formula; symmetry; method; remark; enthalpy of mixing ΔH_mix from the Cmmm end members K2PbPCl and K2PbPBr [meV/atom]
Br1 Cl1 K4 P2 Pb2; #71; PBE+D3; doubtful: the cell and its end members may not have kept one structure; -2.716